DFT results

## amorphous HfO2 with 6.7 OH per nm², reaction AlMe3 → AlMe2* + Me* (AlMe3 = trimethylaluminium), 1.19 nm² cell, gas at 10 Pa
transition-state theory on ωB97M-V//r2SCAN+rVV10 results
remark: r2SCAN+rVV10 missed its lab check on sticking probabilities; one patch of a glass that a learned potential made; the product can fall back, so it assumes a further step that takes 1 s; with estimated vibrations
base-10 logarithm of the per-site net rate in s⁻¹ at 150 °C, assuming no competing reactions: 0.3
base-10 logarithm of the per-site net rate in s⁻¹ at 250 °C, assuming no competing reactions: 0.1
base-10 logarithm of the per-site net rate in s⁻¹ at 350 °C, assuming no competing reactions: -1.5
base-10 logarithm of the per-site net rate in s⁻¹ at 450 °C, assuming no competing reactions: -3.4

## PH₃ adsorption on GaN(0001) covered by NH₂ on 0.75 and NH₃ on 0.25 of the top Ga atoms, adsorbed as the whole molecule, 0.95 per square nanometre
rev-vdW-DF2//r2SCAN+rVV10 results
remark: not checked against measurements; the slab has an unscreened polarization field
adsorbate binding energy Eb (more negative = stronger binding): -0.20 eV